According to PBEsol, grain-boundary Cu in bcc W, S3 (112)[1-10] symmetric tilt boundary (A = 0.74 nm² per solute) (remark: the same calculation in r2SCAN missed its lab check) has a segregation energy at the most stable site, relative to a substitutional site in bulk W (negative = favorable segregation) of -0.38 eV.